1. GdInTeSe in R3m: r²SCAN+rVV10 shifted to the HSE06 gap static index of refraction (electronic only) 3.13, clamped-ion dielectric permittivity ε(∞) 9.82, n(589 nm) 3.81, birefringence in the long-wavelength limit 0.159, birefringence value (Δn) at λ = 589 nm 0.325, lowest photon energy with direct absorption coefficient α_dir ≥ 1 μm⁻¹ 1.66 eV
2. OsCl3F in #51: r²SCAN+rVV10 shifted to the HSE06 gap static index of refraction (electronic only) 2.18, clamped-ion dielectric permittivity ε(∞) 4.76, n(589 nm) 2.37, birefringence in the long-wavelength limit 0.258, birefringence value (Δn) at λ = 589 nm 0.283, lowest photon energy with direct absorption coefficient α_dir ≥ 1 μm⁻¹ 2.29 eV